Simulation summary

Compound, Symmetry, System, Theory, Result
wurtzite GeC, P63mc, -, WC, mixing energy relative to Ge and C in the P63/mmc structure 402.5 meV atom⁻¹
ZrSn2N4, R3m, -, PBEsol, cell volume per atom 13.4 Å³/atom
FePt2Ni, P4/mmm, "-2.25% uniaxial strain along [001], other dimensions held", MACE-MPA-0 (machine-learned potential), strain energy 5.355 meV atom⁻¹; uniaxial stress σ (positive in tension) -6.093 GPa
Pt9Al2Ga, P-3m1, -, PBEsol, density of states within about 0.4 eV of the Fermi energy 0.579 states/eV per atom; G_VRH 103.0 GPa; E_VRH 271.9 GPa; largest normal-mode wavenumber at the simulation cell's Brillouin-zone center 245.1 cm^-1; alloy formation enthalpy from the Pm-3m parent compounds Pt3Al and Pt3Ga 0.408 meV atom⁻¹; Poisson's ratio (Hill) 0.320